Calculated properties

- wurtzite GaN (P63mc), P on N's site next to a vacancy of N, charge +3, Cs symmetry, local vibrational mode: the 3rd highest of 3, in a phonon gap: r2SCAN fractional contribution of the defect's phosphorus atom to the kinetic energy of the mode 0.68, squared amplitude of the normalized mass-weighted eigenvector on a Ga atom 2.18 Å from the defect P 0.09, greater of the fractional contributions to the mode kinetic energy from the 2 Ga neighbours 2.25 Å away from the P of the defect 0.07, squared amplitude of the normalized mass-weighted eigenvector on a Ga atom 2.20 Å from the defect P 0.06, squared amplitude of the normalised mass-weighted eigenvector on a Ga atom 2.25 Å from the defect P, smaller of 2 such values 0.06, angle between the c axis and the displacement of the defect P atom 45 degrees
- zinc-blende InP (F-43m), Mg on In's site next to P on In's site, charge -1, C1 symmetry, local vibrational mode: the 10th highest of 14 found about its light atoms, mostly of atoms other than the defect's P and Mg, in a phonon gap: r2SCAN (remark: further local modes may be missing) proportion of the vibrational mode's kinetic energy localised on one phosphorus atom 2.23 Å from the defect's phosphorus 0.36, proportion of the vibrational mode's kinetic energy localised on one phosphorus atom 2.26 Å from the defect's phosphorus 0.35, proportion of the vibrational mode's kinetic energy localised on one phosphorus atom 2.28 Å from the defect's phosphorus 0.11